DFT results

We ran r²SCAN ΔSCF on r²SCAN+rVV10 geometries on a Si atom (in C4H12NSi; bonded to 2 H and N, and to O of the surface) of reacted SiH3(NEt2) (split into C4H12NSi (on Al and O) and H (on Al)) on pristine (0001) facet of α-phase Al₂O₃ (coverage 0.73 per nm²) (remark: not checked against measurements; other products may be lower) and found that its core-level Si 2p3/2 binding-energy shift (relative to Si bonded to 3 H and N in gaseous SiH3(NEt2)) is 0.41 eV, its initial-state part of the Si 2p3/2 shift (relative to Si bonded to 3 H and N in gaseous SiH3(NEt2)) is 1.46 eV and its final-state (screening) part of the Si 2p3/2 shift (relative to Si bonded to 3 H and N in gaseous SiH3(NEt2)) is -1.05 eV. When a Si atom (in F2Si; bonded to 2 F, and to O and Si of the surface) of reacted SiF2 (turned into F2HOSi (with OH from the slab, on Si)) on α-cristobalite SiO2(101) with 4.9 single silanols per nm² (coverage 0.61 per nm²) is calculated with HSE06 ΔSCF on r²SCAN+rVV10 geometries (remark: not checked against measurements; other products may be lower), the Si 2p3/2 core-level shift with respect to Si bound to 2 F atoms in gaseous SiF₂ is -1.64 eV. When a Si atom (in Cl2HSi; bonded to H and 2 Cl, and to F of the surface) of reacted SiHCl3 (split into Cl2FHSi (with F from the slab, with no bond to the surface) and Cl (on Si)) on fluorine-passivated Si(100)-2×1 surface with a single F on every dimer atom (coverage 0.85 per nm²) is calculated with HSE06 ΔSCF on r²SCAN+rVV10 geometries (remark: not checked against measurements; other products may be lower), the Si 2p3/2 core-level shift relative to Si bonded to H and 3 Cl in gas-phase SiHCl₃ is -0.51 eV. When a Si atom (bonded to 3 Cl and Si) of intact adsorbed Si2Cl6 on O-precovered Ru(0001) (0.25 ML, hcp sites, 2×2) (coverage 0.99 per nm²) is calculated with r²SCAN ΔSCF on r²SCAN+rVV10 geometries (remark: not checked against measurements; at best metastable, as a reacted form is lower), the Si 2p3/2 core-level shift (CLS) referenced to Si with 3 Cl and one Si as neighbors in the free Si₂Cl₆ molecule, with the surface's pre-adsorption work function added is -2.35 eV, the initial-state Si 2p3/2 CLS vs Si bonded to 3 Cl and Si in Si₂Cl₆(g), with the adsorbate-free surface work function Φ added is -0.08 eV and the Si 2p3/2 final-state shift vs. Si bonded to 3 Cl and one Si in gas-phase Si₂Cl₆ after addition of the adsorbate-free substrate's work function is -2.27 eV. We ran PBEsol ΔSCF on r²SCAN+rVV10 geometries on a Si atom (in Cl4H2NSi2; bonded to N, Cl and Si, and to N of the surface) of the adsorbed product of the step N-Si(SiCl3)Cl2* + NH3 → N-Si(SiCl3)Cl(NH2)* + HCl (earlier: Si2Cl6 binds at N-H and loses Cl as HCl; SiCl3 = trichlorosilyl) on β-Si3N4(0001) with 6.0 NH2 and 6.0 NH per nm² (coverage 0.67 per nm²) (remark: not checked against measurements; the product may have lower forms) and found that its ΔE_B(Si 2p3/2) relative to Si coordinated by 3 Cl and one Si in Si₂Cl₆ gas is -3.40 eV. When a Si atom (in C6H14NSi; bonded to N, and to 3 Ir of the surface) of reacted SiH3(NiPr2) (split into C6H14NSi (on Ir) and 3 × H (on Ir)) on adsorbate-free Ir(111) (coverage 0.98 per nm²) is calculated with r²SCAN ΔSCF on r²SCAN+rVV10 geometries (remark: not checked against measurements; other products may be lower), the Si 2p3/2 binding energy shift relative to Si bonded to 3 H and N in gas-phase SiH₃(NiPr₂), with the work function of the adsorbate-free surface added is -1.13 eV, the initial-state part of the Si 2p3/2 shift (relative to Si bonded to 3 H and N in gaseous SiH3(NiPr2), after adding the adsorbate-free surface's work function) is 2.09 eV and the final-state (screening) part of the Si 2p3/2 shift (relative to Si bonded to 3 H and N in gaseous SiH3(NiPr2), after adding the adsorbate-free surface's work function) is -3.22 eV. When a Si atom (bonded to H and 3 N, and to O of the surface) of intact adsorbed SiH(NMe2)3 on amorphous InGaZnO₄ with 6.9 OH groups/nm² (coverage 0.86 per nm²) is calculated with HSE06 ΔSCF on r²SCAN+rVV10 geometries (remark: not checked against measurements; one small patch, and a learned potential made the glass; the surface is metastable, as it has a lower form; at best metastable, as a reacted form is lower), the core-level Si 2p3/2 binding-energy shift (relative to Si bonded to H and 3 N in gaseous SiH(NMe2)3) is -0.02 eV. When a Si atom (in ClHSi; bonded to H and Cl, and to Co and Si of the surface) of reacted SiH2Cl2 (split into ClH2Si (on Co and Si) and Cl (on Co and Si)) on bare CoSi2(111), ending in a Si-Co-Si trilayer (coverage 0.91 per nm²) is calculated with PBEsol ΔSCF on r²SCAN+rVV10 geometries (remark: not checked against measurements; other products may be lower), the chemical shift of the silicon 2p3/2 binding energy relative to Si with 2 H and 2 Cl neighbours in SiH₂Cl₂ vapour, with the surface's pre-adsorption work function added is -2.92 eV. When a Si atom (in FSi; bonded to F, and to Ni and 2 Si of the surface) of reacted SiF2 (split into FSi (on Ni and Si) and F (on Si)) on clean NiSi(010) (Pnma setting, b the shortest axis) (coverage 0.89 per nm²) is calculated with r²SCAN ΔSCF on r²SCAN+rVV10 geometries (remark: not checked against measurements; the thin slab distorts; the surface is metastable, as it has a lower form; other products may be lower), the Si 2p3/2 CLS relative to Si coordinated to 2 F in an isolated SiF₂ molecule, with the pre-adsorption surface work function added is -5.52 eV, the initial-state component of the Si 2p3/2 XPS chemical shift with respect to Si coordinated by 2 F in gaseous SiF₂, after addition of the adsorbate-free substrate's work function is -0.61 eV and the screening contribution to the Si 2p3/2 binding energy shift with respect to Si bound to 2 F in gaseous SiF₂, with the work function of the adsorbate-free surface added is -4.91 eV. When a Si atom (bonded to 4 O, and to O of the surface) of intact adsorbed Si(OEt)4 on amorphous HfO₂ with 6.7 OH groups/nm² (coverage 0.84 per nm²) is calculated with HSE06 ΔSCF on r²SCAN+rVV10 geometries (remark: not checked against measurements; one small patch, and a learned potential made the glass; a bond of the surface opens), the core-level Si 2p3/2 binding-energy shift (relative to Si bonded to 4 O in gaseous Si(OEt)4) is 0.13 eV. We ran HSE06 ΔSCF on r²SCAN+rVV10 geometries on a Si atom (in C4H12NSi; bonded to 2 C and N, and to N of the surface) of reacted SiMe3(NMe2) (split into C4H12NSi (on Ga and N) and CH3 (on Ga)) on clean (101̄0) surface of GaN (coverage 1.01 per nm²) (remark: not checked against measurements; other products may be lower) and found that its Si 2p3/2 core-level shift relative to Si bonded to N and 3 C in gas-phase SiMe3(NMe2) is 0.52 eV. We ran RPBE ΔSCF on r²SCAN+rVV10 geometries on a Si atom (in C3H9Si; bonded to 3 C, and to Al of the surface) of the adsorbed product of the step SiMe3(NMe2) → SiMe3* + NMe2* on adsorbate-free Al(111) (coverage 0.91 per nm²) (remark: not checked against measurements; the product may have lower forms) and found that its core-level Si 2p3/2 binding-energy shift (relative to Si bonded to N and 3 C in gaseous SiMe3(NMe2), after adding the adsorbate-free surface's work function) is -2.48 eV. We ran HSE06 ΔSCF on r²SCAN+rVV10 geometries on a Si atom (in F2Si; bonded to 2 F, and to Si and Ge of the surface) of reacted SiF2 (inserted into a surface Ge-Si bond) on H/Si₀.₅Ge₀.₅(100)-(2×1) with two H per dimer, one on each atom (coverage 0.82 per nm²) (remark: not checked against measurements; one random arrangement of the alloy; other products may be lower) and found that its Si 2p3/2 core-level shift with respect to Si bound to 2 F atoms in gaseous SiF₂ is -4.01 eV. We ran PBEsol ΔSCF on r²SCAN+rVV10 geometries on a Si atom (in C3H9Si; bonded to 3 C, and to O of the surface) of the adsorbed product of the step O-H* + SiMe3(NMe2) → O-SiMe3* + HNMe2 on OH/H-terminated Ge(100)-(2×1) (one of each per dimer, all OH on the same side of the dimer row) (coverage 0.78 per nm²) (remark: not checked against measurements; the product may have lower forms) and found that its Si 2p3/2 core-level shift relative to Si bonded to N and 3 C in gas-phase SiMe3(NMe2) is -0.77 eV. When a Si atom (bonded to 3 H and N, and to 2 W of the surface) of intact adsorbed trisilylamine on adsorbate-free W(110) (coverage 0.88 per nm²) is calculated with r²SCAN ΔSCF on r²SCAN+rVV10 geometries (remark: not checked against measurements; partly dissociated, with a bond stretched by over 18%; at best metastable, as a reacted form is lower), the Si 2p3/2 binding energy shift relative to Si bonded to 3 H and N in gas-phase SiH₃(NSi₂H₆), with the work function of the adsorbate-free surface added is -1.73 eV, the initial-state part of the Si 2p3/2 shift (relative to Si bonded to 3 H and N in gaseous SiH3(NSi2H6), after adding the adsorbate-free surface's work function) is 1.29 eV and the final-state (screening) part of the Si 2p3/2 shift (relative to Si bonded to 3 H and N in gaseous SiH3(NSi2H6), after adding the adsorbate-free surface's work function) is -3.02 eV. When a Si atom (bonded to H and 3 C) of intact adsorbed SiHMe3 on bare C54-TiSi2(001) (coverage 0.64 per nm²) is calculated with r²SCAN ΔSCF on r²SCAN+rVV10 geometries (remark: not checked against measurements; the thin slab distorts; the surface is metastable, as it has a lower form; at best metastable, as a reacted form is lower), the core-level Si 2p3/2 binding-energy shift (relative to Si bonded to H and 3 C in gaseous SiHMe3, after adding the adsorbate-free surface's work function) is -0.90 eV, the initial-state part of the Si 2p3/2 shift (relative to Si bonded to H and 3 C in gaseous SiHMe3, after adding the adsorbate-free surface's work function) is 1.07 eV and the final-state (screening) part of the Si 2p3/2 shift (relative to Si bonded to H and 3 C in gaseous SiHMe3, after adding the adsorbate-free surface's work function) is -1.97 eV.